Calculated properties

Q: What does r²SCAN+rVV10//rev-vdW-DF2 give for (CH3)2NNH2 adsorbed on Mo(110) precovered with 1.1 PhMe per nm² (1.75 nm² cell) (remark: the same calculation in rev-vdW-DF2 missed its lab check on clean surfaces)?
A: The energy of adsorption (negative = exothermic) is -1.69 eV.

Q: What does rev-vdW-DF2 give for SiH3N(CH3)2 adsorbed on Ni-terminated δ-Ni2Si(100) (axes b < a < c) precovered with 3.8 N(CH3)2 per nm² (1.05 nm² cell) (remark: this method missed its lab check on clean surfaces; the surface itself rearranges; the layer rearranges into a higher form than its reference, and a lower one may exist)?
A: The energy of adsorption (negative = exothermic) is -1.34 eV.

Q: What does ωB97M-V//r²SCAN+rVV10 give for aniline adsorbed on fluorinated α-Al2O3(1-102), with 8.2 terminal F and 8.2 bridging F per nm² (coverage 0.82 per nm², intact) (remark: not checked against measurements; the surface is metastable, as it has a lower form; a bond of the surface opens)?
A: The adsorption energy, defined as E(adsorbate/surface) − E(surface) − E(free adsorbate) is -2.54 eV.

Q: What does rev-vdW-DF2//r²SCAN+rVV10 give for acetylacetone (enol) adsorbed on bare Ge(111), with adatoms and rest atoms (2×2) (coverage 0.60 per nm², intact) (remark: the same calculation in r2SCAN+rVV10 missed its lab check)?
A: The adsorption energy, defined as E(adsorbate/surface) − E(surface) − E(free adsorbate) is -0.43 eV.

Q: What does optB88-vdW//rev-vdW-DF2 give for CH3F adsorbed on the (131) surface of C54-phase TiSi2 with mixed Si/Ti termination (lattice parameters a < b < c) (remark: the same calculation in rev-vdW-DF2 missed its lab check)?
A: The energy of adsorption (negative = exothermic) is -0.86 eV and the reaction energy to form it from the gases CH4, HF and H2 is 0.22 eV.

Q: What does r²SCAN+rVV10 give for CO adsorbed on α-cristobalite SiO2(101) with 4.9 Si-H per nm² (coverage 0.61 per nm², intact) (remark: not checked against measurements)?
A: The adsorption energy, defined as E(adsorbate/surface) − E(surface) − E(free adsorbate) is -0.14 eV.

Q: What does rev-vdW-DF2 give for H2 on Al/Ni-terminated NiAl(110) with 4.3 preadsorbed N(CH3)2 per nm² (0.94 nm² cell) (remark: this method missed its lab check on clean surfaces)?
A: The energy of adsorption (negative = exothermic) is -0.06 eV and the shift in adsorption energy vs. the clean surface (positive if weaker) is -0.02 eV.

Task: estimate the rev-vdW-DF2 result for HfI3 on the mixed hafnium/nitrogen-terminated HfN (100) surface (remark: this method missed its lab check).
Answer: energy of adsorption (negative = exothermic) -4.60 eV and formation energy referenced to solid Hf and gas-phase HI and H2 -6.67 eV